First-principles data

Crystal & Space group & Case & Method & Remark & Result \\
\hline
C-type Y$_2$O$_3$ & - & $\mathrm{Zr_{Y}}$ defect, Y site, CN = 6 (O), d$_{avg}$ = 2.28 Å, M = 1 μB (q = 0), 0 μB (q = -1), metastable at q = -1 & HISS & - & mass-weighted atomic displacement between the relaxed 0 and -1 charge states 3.99 amu^½ Å; largest atomic displacement between the 0 and -1 charge states 0.26 angstrom \\
amorphous ZrF4 & - & reaction Zr(OCH3)4* → Zr vacancy + Zr(OCH3)4(g) at a top Zr atom (originally bonded to 6 F), 1.39 nm² cell & rev-vdW-DF2//r²SCAN+rVV10 & not checked against measurements; a state may be metastable; one site of one small amorphous model & desorption energy (E$_{des}$) of the etch product 3.05 eV \\
Si & - & $\mathrm{C_{i}}$–$\mathrm{Pt_{Si}}$ complex, most stable geometry for each charge state & DFT (r2SCAN) & - & algebraically smallest eigenvalue of P$_{ij}$, the elastic dipole tensor, in the -1 charge state with E$_F$ at the valence-band edge (positive if the crystal expands) -9.9 eV; median eigenvalue of P$_{ij}$ for q = -1 and E$_F$ = E$_v$ (positive = lattice expansion) -6.1 eV; elastic dipole tensor, max. principal value (q = -1, E$_F$ at VBM, > 0 for expansion) 17.3 eV \\
orthorhombic PbZrO$_3$ & #55 & $\mathrm{Sr_{Zr}}$ defect, dopant-favourable growth limit, (Δμ_Sr, Δμ_Zr) = (-5.67, -9.04) eV with respect to the elements & r²SCAN with HSE06 band edges & not converged with the cell's size; not checked against measurements & formation energy at the VBM for charge state -1 3.98 eV \\
a shorted capacitor of polar (Pca21) Hf0.5Zr0.5O2 (001) between Ti(0001) electrodes & - & 8 cation planes thick, ordered alloy, hcp Ti strained to fit the film, abrupt single-domain model, polarization counted from cubic fluorite, polarized from bottom to top, with one O moved from the film's outermost layer into the electrode at the bottom interface, one per 79 Å², neutral cell & r²SCAN+rVV10 & not checked against measurements; the film became distorted at an interface & number of electrons donated by the defect to the bottom electrode's own atoms (Bader analysis) -1.57; number of electrons accepted from the defect by the atoms of the top electrode itself, from Bader charge analysis 0.04; Bader charge of the displaced O -1.51 e; d$_{pen}$ of the moved O past the electrode's first metal plane 0.98 angstrom \\
wurtzite AlN & P63mc & Ca on Al's site next to Ca on Al's site, in its lowest form at each charge & DD-r²SCAN & not checked against measurements & minimum principal component of the elastic dipole tensor for q = 0 (positive = expansive) 25.1 eV; median of the three elastic dipole tensor eigenvalues for the defect with charge 0 (positive when the crystal tends to expand) 36.9 eV; highest principal component of the elastic dipole tensor, P$_{max}$ (charge state 0, positive for expansion of the host) 38.5 eV \\
HfZrO$_4$ & #7 & $\mathrm{Ti_{Hf}}$ defect, net spin moment: 0 μB for charge 0, 1 μB for charge -1 & HISS & the host also self-traps holes; such values missed their lab check & emission linewidth at 0 K for hole capture by the -1 charge state 0.56 eV \\
atomic F adsorbed on Al-terminated NiAl(100) & - & - & rev-vdW-DF2 & this method missed its lab check & ΔE$_{ads}$ (negative for stable adsorption) -6.03 eV; formation energy w.r.t. HF(g) + H$_2$(g) -2.14 eV \\
bare monoclinic HfO2(001) & - & O atom (in CHO2; bonded to C, and to Hf of the surface; one of 2 alike) of reacted HCOOH (split into CHO2 (on Hf) and H (on O)), coverage 0.95 per nm² & HSE06 ΔSCF on r²SCAN+rVV10 geometries & not checked against measurements; the surface is metastable, as it has a lower form; other products may be lower & O 1s XPS chemical shift referenced to the O atom bonded to C in the free HCOOH molecule -0.54 eV \\
Ge substituting for one Ti atom 1.0 Å beneath the Si-terminated (021) surface of C49-TiSi$_2$ & - & a shortest, c intermediate, b longest axis, Ge relaxes off-site & r²SCAN+rVV10 on rescaled rev-vdW-DF2 geometries & the same calculation in rev-vdW-DF2 missed its lab check on pure metals; the real surface would probably be partly covered by its own adatoms; metastable, as the impurity lies lower away from the site & substitution energy of Ge for Ti relative to bulk Ge and bulk Ti 2.93 eV \\
isolated Ti adatom at the B-type step (triangular microfacet) on Os(0001) & - & - & DFT (PBEsol) & the same calculation in r2SCAN+rVV10 missed its lab check on barriers & terrace migration energy for hopping, upper terrace 0.424 eV; diffusion barrier for hopping along the lower step edge 0.343 eV; hopping barrier for interlayer transport down the step, measured from the upper-edge site 0.834 eV; excess energy of the hop-down transition state over the terrace-hop transition state 0.609 eV; interlayer diffusion barrier by the exchange (push-out) mechanism, from the upper step edge 1.381 eV; ΔE$_{ES}$ for the exchange mechanism, E$_{TS}$(descent) − E$_{TS}$(terrace) 1.156 eV \\
cubic diamond (C) & - & vanadium on a lattice site, net spin moment: 0 μB for charge +1, 1 μB for charge 0 & DFT (r2SCAN) & this method missed its lab check & E(1+/0) - E$_{VBM}$ 0.99 eV; E$_{CBM}$ - E(1+/0) 3.37 eV \\
non-crystalline In–Ga–Zn oxide with [In]:[Ga]:[Zn] = 2:1:3 & - & Zn atom (bonded to 4 O; 3.00 Å from the defect) (the higher in coupling of 2 such) at interstitial H (charge -1; as a hydroxyl; nearest metals In at 2.5 Å, In at 2.5 Å, Zn at 2.9 Å, In at 2.9 Å and Zn at 3.0 Å) & HSE06 on r²SCAN geometries & such values missed their lab check; a learned potential made the glass; metals trap two of the electrons, and in HSE06 such forms are almost never as stable as charge +1; includes a lasting rearrangement of the glass & electric quadrupole interaction constant C_Q(⁶⁷Zn) 27.9 MHz \\
amorphous In-Ga-Zn oxide (In:Ga:Zn = 5:1:6) & - & O atom (bonded to 2 In and 1 Zn; 3.28 Å from the defect) at an O vacancy with one H 2.1 Å away (charge -1; as H on metal; the missing O was bonded to 2 In and 2 Zn; the metals nearest to the vacant site are In at 1.4 Å, Zn at 2.2 Å, Zn at 2.6 Å, Zn at 2.7 Å and In at 2.7 Å) & LAK on r²SCAN geometries & such values missed their lab check; a learned potential made the glass; the structure isn't a minimum in HSE06; it may ionize in a larger cell; metals trap two of the electrons, and in HSE06 such forms are almost never as stable as charge +1 & ¹⁷O quadrupolar coupling constant C_Q 5.00 MHz \\
tetragonal SrTiO$_3$(001) surface with SrO termination, bare to begin with, plus 14.9 adsorbed HCl per nm² & - & 1.21 nm² supercell & r²SCAN+rVV10 & a lower structure may exist; a rebuilt layer, which a real surface needn't reach; from a provisional projection & mean H-O ICOHP for added H bonded to 1 O -8.90 eV; mean ICOBI per H–O bond, added H with 1 O neighbors 0.71 \\
individual Fe atom on a free-standing 1H-MoSe$_2$ membrane with a hole of one Mo atom and the six Se atoms bonded to it & - & - & rev-vdW-DF2 on r²SCAN+rVV10 geometries & the same calculation in r2SCAN+rVV10 missed its lab check; the empty opening is metastable & relative energy of the permeation transition state (reference: isolated atom) -4.94 eV; E$_{TS}$ for penetration vs. adatom on the pristine sheet -3.08 eV \\
Ga$_2$O$_3$ in the amorphous phase & - & O atom (bonded to 3 Ga; 3.43 Å from the defect) at an O vacancy (charge +2; the missing O was bonded to 3 Ga; nearest metals Ga at 1.7 Å, Ga at 2.0 Å, Ga at 2.8 Å, Ga at 3.3 Å and Ga at 3.3 Å) & DFT (r2SCAN) & not checked against measurements; a learned potential made the glass; includes a lasting rearrangement of the glass; without the cell's charged background, about 0.2 eV higher per unit of positive charge; with the core hole its sign may differ & initial-state oxygen 1s core-electron binding energy minus its mean value in the film without defects 0.44 eV; ΔE$_B$(O 1s, initial state) with respect to the same site in the defect-free cell 0.07 eV \\
short-circuited CoSi$_2$(111)/wz-Al$_{0.86}$B$_{0.14}$N(0001)/CoSi$_2$(111) heterostructure with each electrode terminated by its Si plane & - & 8-cation-plane film, zigzag-chain ordered alloy, fluorite CoSi$_2$ electrodes strained in-plane to match the film, sharp interfaces, single domain & LDA on r²SCAN+rVV10 geometries & not checked against measurements; the electrode is strained by up to 7.1%; an electrode reconstructed & E$_⊥$ in the film (normal to the film plane, negative if opposing P) 1.3 MV/cm \\
cubic Mg$_3$CdTe$_4$ & #215 & $\mathrm{Zr_{Cd}}$ defect, alloy with an ordered atomic arrangement & r²SCAN+rVV10 & the spin is unsure & unpaired electron number in the q = +2 state 0.0; unpaired electron number in the q = +1 state 1; unpaired electron number in the q = 0 state 2; Zr local moment for q = +1 (PAW sphere) 0.68 μB; Zr local moment for q = 0 (PAW sphere) 1.22 μB \\
3C-SiC crystal (F-43m) with 3.0×10²¹ thallium atoms per cubic centimeter incorporated on 6.25% of its carbon sites & - & periodically repeated neutral dopants, lattice constants fixed at the undoped r2SCAN values, no SOC & HSE06 on r²SCAN geometries & not checked against measurements; the valence band edge is ill-defined & calculated Tl p gap-level centroid, E − E$_{VBM}$ 1.66 eV; calculated onset of the Tl p impurity band in the band gap, measured from the valence band top 1.63 eV; calculated E$_{top}$ − E$_{VBM}$ of the Tl p level in the gap 1.68 eV; occupied fraction of the Tl p-like level inside the energy gap 100 %; Tl site projection of the Tl p impurity level in the gap 31 % \\
cubic Ag & #225 & Cu_Ag at the (111) CTB, ΔE = E(site) − E(bulk site) & r²SCAN (VASP) & not checked against measurements & site energy at 0.0 Å from the fault center (hexagonal stacking) 0.002 eV; site energy ΔE in a cubic (ABC) stacking environment, 2.4 Å from the central plane of the planar defect 0.003 eV; site energy ΔE in a cubic (ABC) stacking environment, 4.8 Å from the central plane of the planar defect -0.001 eV \\
non-crystalline In–Ga–Zn oxide with [In]:[Ga]:[Zn] = 4:1:1 & - & O atom (neighbours Ga at 1.94 Å (which has 5 O), In at 2.11 Å (5 O), In at 2.13 Å (5 O)), quenched sample no. 5, free of defects, convolved with a 1 eV broadening function, energies calibrated on the observed peak of ZnO & LAK with a full core hole on r²SCAN geometries & not checked against measurements; a learned potential made the glass & peak absorption cross section at the oxygen K edge (1st peak out of 4) 0.65 Mb; O K-edge absorption cross section at the 2nd of 4 peaks 0.77 Mb; absolute height of the 3rd of 4 oxygen K-edge absorption peaks 0.72 Mb; O K-edge XAS peak cross-section (peak 4 of 4) 0.39 Mb \\
O_i near the interfaces of the ZrO$_2$/SiO$_2$/Si(001) stack & - & 2.4 Å into the amorphous SiO2 from interface 3, the second interface of SiO2 with ZrO2, bonded to 2 Si at charge 0, bonded to 2 Si at charge -2, Fermi level at the VBM of Si, against O2 molecules & DFT (r2SCAN) & one site in one model; not converged with the cell's size; not checked against measurements & formation energy for a defect charge of -2 -1.36 eV \\
non-crystalline In–Ga–Zn oxide with [In]:[Ga]:[Zn] = 2:1:2 & - & O atom (bonded to 1 Ga and 3 Zn; 3.65 Å from the defect) at interstitial H (charge -1; as H on metal; nearest metals Zn at 1.6 Å, Ga at 1.8 Å, In at 2.8 Å, In at 3.1 Å and In at 3.3 Å) & DFT (r2SCAN) & such values missed their lab check; a learned potential made the glass; usually not the lowest form at this charge; the sign means little, as η is near 1 & ¹⁷O quadrupolar coupling constant C_Q 2.61 MHz; quadrupolar asymmetry parameter η$_Q$ 0.99 \\
Si dangling bond (backed by two Si and one Ge) with added F near the interface of nitrided SiO2 on Si0.75Ge0.25(110) strained to Si & - & Si$_{0.75}$Ge$_{0.25}$ side of interface 1, d = 0.7 Å & HISS & one site in one model; the site was built around H, so may be tight; a lower structure may be missing; not checked against measurements & energy gain on capture of a free F atom (positive if bound) without change of the charge state 0 5.70 eV; F BE w.r.t. isolated atom (Fermi level at Si$_{0.75}$Ge$_{0.25}$ VB maximum, positive = bound) 5.70 eV; fluorine binding energy referenced to the isolated atom (Fermi energy at the center of the Si$_{0.75}$Ge$_{0.25}$ bandgap, positive if favorable) 5.70 eV; E$_b$ vs. free F atom (E$_F$ = E$_c$ of Si$_{0.75}$Ge$_{0.25}$, > 0 if bound) 5.55 eV \\
the reaction cyclo[CH2CH2CH2CHCH]* → cyclo[CH2CH2CHCHCH]* + H* on Rh(100) & - & - & RPBE//rev-vdW-DF2 & - & E$_a$ from the adsorbed reactant 0.39 eV; transition-state energy referenced to the vapor-phase reactant 0.14 eV \\
F-43m CdTe host with arsenic incorporated at 1.56% of the tellurium lattice positions (2.3×10²⁰ cm⁻³) & - & host at its undoped r2SCAN+rVV10 lattice constants, with regularly spaced neutral dopants & DFT (r2SCAN) & the same calculation in HSE06 missed its lab check & SOC correction to m*$_{opt}$ for the undoped host with rigid bands filled to the same hole density 2 % \\
non-crystalline In–Ga–Zn oxide with [In]:[Ga]:[Zn] = 1:3:6 & - & O atom (bonded to 1 Ga and 2 Zn; to 2 Ga and 1 Zn without the defect; 1.93 Å from the defect) at an O vacancy (charge +2; the missing O was bonded to 1 Ga and 3 Zn; nearest metals Zn at 2.2 Å, Ga at 2.3 Å, Zn at 2.5 Å, Zn at 2.6 Å and Ga at 3.1 Å) & HSE06 on r²SCAN geometries & such values missed their lab check; a learned potential made the glass; includes a lasting rearrangement of the glass & ¹⁷O quadrupolar coupling constant C_Q -5.05 MHz \\
Ti substitution for Co at the Σ11 (113)[1$\bar{1}$0] symmetric tilt GB in fluorite CoSi$_2$ & - & segregation site: most open Co, boundary area per solute atom = 0.94 nm² & DFT (r2SCAN) & not checked against measurements & segregation energy from its most stable form, off the lattice sites beside an empty Co site, in bulk CoSi2 (negative if bound) -0.74 eV \\
zinc-blende ZnS & - & $\mathrm{Sn_{S}}$ defect & DD-RSH-CAM & a further charge may be stable & highest thermodynamically stable charge state 4 e; q$_{min}$ (lowest stable charge state) -2 e \\
Y adatom on bare InP(110) & - & - & DFT (PBEsol) & the same calculation in r2SCAN+rVV10 missed its lab check on metal adatoms; the adatom is metastable, as it's lower once it enters or rearranges the surface; it lies within the top layers, so is no ordinary adatom & adsorption energy relative to the free atom (negative = bound) -4.942 eV \\
interstitial oxygen near the 4H-SiC(11$\bar{2}$0)/SiO$_2$ interface & - & 0.8 Å deep in the amorphous SiO$_2$ measured from interface #1, number of Si bonds 2 for charge 0 e and 2 for charge -2 e & hybrid DFT (HSE06) & one site in one model; shallow levels aren't counted; includes a wider rearrangement of the stack; the defect moves or rebonds away from this site; its depth differs with its charge & equilibrium defect charge at E$_F$ − E$_V$ = 0, referenced to the 4H-SiC valence band 0.00 e; stable charge state at the CBM of 4H-SiC -2 e \\